formula	space group	case	functional	remark	result
Ta at the coincidence interface of Rh(111) with bcc Ta(110)	-	one solute atom per 0.75 nm², matched at 6:5 surface cells, rotated by 19.5°, Ta strained by -0.4% and -2.4%	PBEsol	not checked against measurements; an idealized interface, with no sites tried inside the Ta	E_seg at the most favorable segregation site, relative to a substitutional site in bulk Rh (negative if bound) 0.02 eV
LiNbO3-type lithium tantalate	-	Be incorporated on the Li sublattice, at the chemical-potential limit giving the lowest formation energy, Δμ(Be) = -1.75 eV, Δμ(Li) = -1.76 eV (elemental references)	r2SCAN with HSE06 band edges	not checked against measurements	E_form at the VBM (q = +1) -3.17 eV; ΔH_f (E_F = E_VBM + E_g/2) -0.45 eV
a-InZnO (In:Zn = 1:5)	-	O atom (bonded to 1 In and 3 Zn at 1.95 to 2.21 Å), pristine structure from quench run 4	r2SCAN with semicore states	such values missed their lab check; a learned potential made the glass	C_Q(¹⁷O) 2.77 MHz
HfZrO4	Pc	Ga on Hf's site next to Ta on Hf's site, an ordered alloy, in its lowest form at each charge	DD-r2SCAN	not checked against measurements	V_rel (q = 0) -4.6 Å3; strain derivative of the formation energy in charge state 0 under tensile biaxial strain in the (001) plane 71 meV/%; strain coefficient of the formation energy for uniaxial stress along [100], tension positive, charge state q = 0 -14 meV/%
wurtzite aluminum nitride	P63mc	Ge incorporated on the Al sublattice neighboring Sc incorporated on the Al sublattice, lowest formation energy configuration for each q	HSE06	its two charges lie on unlike sites or axes; not checked against measurements	(1+/1−) thermodynamic transition level above the valence band edge 4.61 eV; pressure coefficient of ε(+1/-1) − E_V 22 meV/GPa; pressure coefficient of E_C − ε(+1/-1) 22 meV/GPa
wurtzite zinc oxide	-	Pd incorporated on the Zn sublattice, charge +2, spin 1, about C3v symmetry, nucleus: O with 3 Zn at 2.00 to 2.01 Å and 1 Pd at 2.01 Å, 2.01 Å from the atom with the most spin	r2SCAN on HSE06 geometries	in a test radical the isotropic part was over 25% off the all-electron value	isotropic part of the ¹⁷O hyperfine tensor -0.04 MHz; ¹⁷O dipolar hyperfine coupling T (A∥ = a_iso + 2T) 1.57 MHz
a-InZnO (In:Zn = 1:1)	-	O atom (bonded to 2 In and 2 Zn; 3.09 Å from the defect) at an O vacancy holding one H (charge -1; as H on metal; the missing O was bonded to 1 In and 2 Zn; nearest metals Zn at 1.7 Å, Zn at 1.9 Å, In at 2.1 Å, Zn at 3.3 Å and Zn at 3.5 Å)	r2SCAN	not checked against measurements; a learned potential made the glass; it may ionize in a larger cell; metals trap two of the electrons, and in HSE06 such forms are almost never as stable as charge +1; without the cell's charged background, about 0.2 eV higher per unit of positive charge; with the core hole its sign may differ	initial-state ΔBE(O 1s) vs. the O mean in the defect-free film 0.04 eV; defect-induced initial-state shift in the O 1s binding energy of the same atom -0.16 eV
the gas-phase ion-pair formation e⁻ + NbPhCl4 → NbPhCl3⁺ + Cl⁻ + e⁻	-	-	PBE0-D3(BJ)//ωB97X-D3(BJ)	not checked against measurements	E_th (thermochemical, 0 K) 6.62 eV
α-quartz silica	-	Hf incorporated on the Si sublattice neighboring a Cu interstitial defect, lowest formation energy configuration for each q	HSE06	not checked against measurements	(2+/1+) thermodynamic transition level above the valence band edge 1.41 eV; pressure coefficient of ε(+2/+1) − E_V 82 meV/GPa; pressure coefficient of E_C − ε(+2/+1) 23 meV/GPa
hydroxylated m-HfO2(-111) with 2.3 terminal and 2.3 bridging OH groups per nm²	-	reaction O-H* + O-Zr(OH)3* → (O)2Zr(OH)2* + H2O (condensation; following O-H* + ZrCl4 → O-ZrCl3* + HCl and then O-ZrCl3* + H2O → O-ZrCl2(OH)* + HCl and then O-ZrCl2(OH)* + H2O → O-ZrCl(OH)2* + HCl and then O-ZrCl(OH)2* + H2O → O-Zr(OH)3* + HCl; the grafted Zr is bonded to two O and one OH of the surface), 1.31 nm² surface cell	RPBE//r2SCAN+rVV10	not checked against measurements	reaction energy including product desorption 1.68 eV; reaction energy to the separated products at the best site found 0.88 eV; surface reaction energy excluding product desorption 0.87 eV; desorption energy of the gaseous product 0.81 eV
zinc-blende gallium arsenide	F-43m	Ga-on-As antisite neighboring S incorporated on the As sublattice, lowest formation energy configuration for each q	r2SCAN	the spin is unsure	minimum eigenvalue of the elastic dipole tensor P(q = +1), electron chemical potential at the VBM (positive for a defect that expands the host) -1.3 eV; P_2 (principal elastic dipole components ordered P_1 ≤ P_2 ≤ P_3, positive = expansive), q = +1, E_F = E_VBM -0.6 eV; P_1 in the +1 charge state for E_F = E_v (elastic dipole principal values ordered P_1 ≥ P_2 ≥ P_3, positive for dilatation of the crystal) 4.7 eV
a-GaZnO (Ga:Zn = 1:2)	-	O atom (bonded to 1 Ga and 2 Zn at 1.83 to 1.96 Å) (the lower in coupling of 2 such), pristine structure from quench run 7	r2SCAN with semicore states	such values missed their lab check; a learned potential made the glass; the sign means little, as η is near 1	C_Q(¹⁷O) -3.77 MHz
amorphous phase of In-Ga-Zn-O with 4:1:1 cation stoichiometry	-	O atom (bonded to 4 In; 2.53 Å from the defect) at interstitial H (charge -1; as H on metal; nearest metals In at 1.8 Å, Zn at 2.0 Å, In at 2.6 Å, Ga at 3.0 Å and Ga at 3.2 Å)	r2SCAN	such values missed their lab check; a learned potential made the glass; usually not the lowest form at this charge	C_Q(¹⁷O) 1.86 MHz; η (EFG) 0.63
α-aluminum oxide	R-3c	Ge incorporated on the Al sublattice neighboring Zn incorporated on the Al sublattice, charge -1, spin 1/2, about C3 symmetry, nucleus: Al with 6 O at 1.83 to 2.00 Å, 3.46 Å from the atom with the most spin, mean of 3 alike	PBEsol on HSE06 geometries	this charge is never the stable one; the isotropic part lacks core polarization	isotropic ²⁷Al HFCC 10.2 MHz; axial part b of the aluminum-27 hyperfine interaction (A∥ = A_iso + 2b) 0.64 MHz
cubic gallium phosphide	-	N incorporated on the P sublattice neighboring a vacant Ga site, charge -2, spin 1/2, about C1 symmetry, nucleus: P with 4 Ga at 2.36 to 2.41 Å, 3.96 Å from the atom with the most spin	PBEsol on HSE06 geometries	the isotropic part lacks core polarization; in a test radical the isotropic part was over 25% off the all-electron value	³¹P Fermi contact hyperfine constant 34.9 MHz; ³¹P dipolar HFC A_dip (A∥ = A_iso + 2A_dip) 15.9 MHz
a-GaZnO (Ga:Zn = 2:1)	-	Ga atom (bonded to 4 O; 3.52 Å from the defect) at an O vacancy (charge 0; the missing O was bonded to 2 Ga and 2 Zn; nearest metals Zn at 2.1 Å, Ga at 2.2 Å, Ga at 2.2 Å, Zn at 2.3 Å and Ga at 3.5 Å)	r2SCAN	not checked against measurements; a learned potential made the glass; with the core hole its sign may differ	initial-state ΔBE(Ga 1s) vs. the Ga mean in the defect-free film -0.13 eV; defect-induced initial-state shift in the Ga 1s binding energy of the same atom 0.05 eV
4H-silicon carbide	-	Ga incorporated on the Si sublattice neighboring an O interstitial defect, 4H polytype, charge 0, spin 1/2, on the quasi-cubic site of Si, about Cs symmetry, nucleus: O with 1 C at 1.35 Å, 1 Si at 1.65 Å and 1 Ga at 2.01 Å, part of the defect, 1.35 Å from the atom with the most spin	HSE06	-	oxygen-17 hyperfine interaction tensor eigenvalue closest to zero -10.2 MHz; principal component of A(¹⁷O) with the second-largest magnitude -11.6 MHz; oxygen-17 hyperfine interaction tensor eigenvalue farthest from zero -63.6 MHz; core contribution to the ¹⁷O Fermi contact term 12.5 MHz
a-GaZnO (Ga:Zn = 1:5)	-	Zn atom (bonded to 4 O; 3.55 Å from the defect) at an O vacancy (charge 0; the missing O was bonded to 4 Zn; nearest metals Zn at 1.5 Å, Zn at 1.8 Å, Zn at 1.9 Å, Zn at 2.5 Å and Zn at 3.3 Å)	LAK on r2SCAN geometries	such values missed their lab check; a learned potential made the glass	⁶⁷Zn NMR quadrupolar coupling parameter C_Q 16.9 MHz
aq. HO2⁻ oxidation of SiF3-Ge(GeH3)3 (Si-Ge bond, cluster model for SiGe)	-	alternative path (not the lowest found) via multi-step oxidation, 3 extra explicit waters, 1 M etchant	ωB97M-V/SMD//B3LYP-D4	this method missed its lab check; rough, as a constrained structure stands in for a saddle; ωB97M-V's barriers for Ge and SiGe are far above those from measured etch rates	maximum Gibbs energy rise from the reactants or any minimum to a later transition state at 25 °C 56.1 kJ/mol
amorphous phase of In-Ga-Zn-O with 2:3:1 cation stoichiometry	-	In atom (bonded to 5 O and 1 H; to 6 O without the defect; 2.31 Å from the defect) at an O vacancy holding one H (charge +1; as H on metal; the missing O was bonded to 2 In and 2 Ga; nearest metals Ga at 1.9 Å, In at 2.3 Å, Ga at 2.5 Å, In at 2.8 Å and Ga at 3.6 Å)	HSE06 on r2SCAN geometries	such values missed their lab check, which had only other elements; a learned potential made the glass; the sign means little, as η is near 1	¹¹⁵In quadrupolar coupling constant C_Q 175 MHz
Ta	Im-3m	Ni on Ta's site at the 1/2⟨111⟩ 71° mixed dislocation, Burgers vector 1/2⟨111⟩, line along ⟨111⟩, glide plane (110), one defect per 8.5 Å of line	PBEsol	-	nearest-neighbor distance of Ni at the dislocation core 2.47 Å; Löwdin atomic charge of Ni at the dislocation core 0.50 e; core-centre distance of the minimum-energy site 1.5 Å; percentage excess in Voronoi volume at its preferred site in the pristine core -4.4 %
polar orthorhombic (Pca21) ZrO2	-	coherent (nucleation-free) switching with polar-spacer role reversal, (101) film, -2% biaxial strain	PBEsol	the same calculation in r2SCAN+rVV10 missed its lab check; real films switch at far lower fields	intrinsic E_c from the steepest slope of the path (forward) 8.5 MV/cm; E_c (intrinsic, max. path slope, backward) 8.5 MV/cm
InAl3As4	P-43m	C incorporated on the As sublattice, ordered alloy	r2SCAN with HSE06 band edges + a hydrogenic model with r2SCAN's band mass	this method missed its lab check	(0/1−) thermodynamic transition level above the valence band edge 0.09 eV; (0/1−) thermodynamic transition level below the conduction band edge 2.06 eV
reaction of Si(OSiH3)(OH)F–OSiH3 (model compound for SiO2) with H3PO4 and the H3O⁺ ion that cleaves the Si–O linkage in water	-	3 more waters included explicitly, 1 mol dm⁻³ etchant with its components already associated, proceeds associatively	ωB97M-V/SMD//B3LYP-D4	this method missed its lab check; in ωB97M-V/SMD it lies below a neighboring minimum, so is no barrier from that side	Gibbs free energy of TS3 (Si-O bond cleavage) relative to the separated reactants at 25 °C 65.2 kJ/mol
bare Ti(0001) slab	-	surface Ti atom (bonded to 2 H and 9 Ti, and to 2 C and Si of the adsorbate; 0.5 Å above the adsorbate-free surface's top heavy atom) beside reacted SiMe3Cl (split into C3H7Si (on Ti), 2 × H (on Ti) and Cl (on Ti)), areal coverage of 0.84 per square nanometer	PBEsol ΔSCF on r2SCAN+rVV10 geometries	its lab check passed, but had no case like this; other products may be lower	BE(Ti 2p3/2) relative to the Fermi edge with single-line experimental calibration 454.01 eV; ΔE_B(Ti 2p3/2) relative to the substrate line 0.28 eV
V2N	P-31m	B migration by the interstitial mechanism	RPBE on rescaled r2SCAN geometries	not checked against measurements; the lowest interstitial has a host atom off its site, which may take a high barrier to reach; in the undisturbed crystal it would dissolve less, bind to vacancies more strongly and perhaps move faster	E_m (3D diffusion, without ZPE) 2.60 eV; migration energy E_m for three-dimensional diffusion including r2SCAN ZPE 2.59 eV
a-GaZnO (Ga:Zn = 5:1)	-	O atom (bonded to 2 Ga and 1 Zn; 3.34 Å from the defect) at interstitial H (charge -1; as a hydroxyl; nearest metals Ga at 2.3 Å, Ga at 2.4 Å, Ga at 2.6 Å, Zn at 2.7 Å and Ga at 3.1 Å)	LAK on r2SCAN geometries	such values missed their lab check; a learned potential made the glass; metals trap two of the electrons	C_Q(¹⁷O) 5.63 MHz
gaseous GeF4(PH3)	-	name: tetrafluoro(phosphine)germanium	binary-encounter-Bethe (BEB) theory on Hartree-Fock orbitals with an ωB97M-V threshold	this method missed its lab check	total electron ionization (EI) cross-section maximum 9.84 Å²
cubic Y2O3	Ia-3	Bi on Y's site, on the Y site with 6 O neighbours at a mean 2.28 Å, net spin 0 μB at charge +2 and 1 μB at charge +1	DD-r2SCAN + one-dimensional multiphonon theory with HSE06 coupling	one charge is never the lowest (negative U); from an extrapolated curve; other routes probably dominate; such values missed their lab check badly, and real capture can be far faster	electron trapping cross-section at room temperature, direct multiphonon mechanism, trap charge +2 before capture 3.6e-23 cm²
beta-Si3N4	P63/m	P on Si's site next to P on Si's site, net spin 1 μB at charge -1 and 0 μB at charge -2	DD-r2SCAN	it has rearranged away from the named sites; one charge is never the lowest (negative U); such values missed their lab check	classical (Franck-Condon) emission energy for radiative electron capture at charge -1 0.69 eV; vertical photoionization energy for electron emission from charge state -2 3.41 eV; vertical emission energy for radiative capture of a hole by the defect in charge state -2 3.54 eV; E_opt (vertical), hole photoionization to the valence band from charge -1 6.26 eV
water attack on cluster-modeled AlN (Al(OH)2(H2O)-NH2) with Al-N bond rupture in aqueous solution	-	model with 3 extra explicit waters, bond hydrolysis in pure water	ωB97M-V/C-PCM//B3LYP-D4	this method missed its lab check; the metal has fewer neighbors than in many solids, so may react far more easily than its film; the metal may hold too few waters; ωB97M-V's barriers on metals are below measured ones	maximum Gibbs energy rise from the reactants or any minimum to a later transition state at 25 °C 27.2 kJ/mol; log10 k (Eyring, per bond, k in s⁻¹, 25 °C, pure water) 8.0
amorphous phase of In-Ga-Zn-O with 1:4:1 cation stoichiometry	-	Zn atom (bonded to 5 O; to 4 O without the defect; 2.94 Å from the defect) at interstitial H (charge +1; as a hydroxyl; nearest metals Zn at 2.4 Å, In at 2.7 Å, In at 2.8 Å, Zn at 2.9 Å and Ga at 3.2 Å)	HSE06 on r2SCAN geometries	such values missed their lab check; a learned potential made the glass	⁶⁷Zn NMR quadrupolar coupling parameter C_Q 33.4 MHz